Co2Ga2Ge in P-3m1, (10-10) surface, 3.4 Å film by r2SCAN meta-GGA → D(E) averaged from about 0.2 eV below to about 0.2 eV above EF 0.763 states/eV per atom
MoAs in P6̄m2 by DFT-LDA → D(E) averaged from about 0.2 eV below to about 0.2 eV above EF 0.478 states/eV per atom, avg. Fermi velocity vF 5.253 10⁵ m/s
La₃RhAl₃Sn₂ in P6̄2m by HSE06 hybrid DFT → D(E) averaged from about 0.2 eV below to about 0.2 eV above EF 0.240 states/eV per atom
YPd₂Si in P6₃/mmc by HISS → D(E) averaged from about 0.2 eV below to about 0.2 eV above EF 0.337 states/eV per atom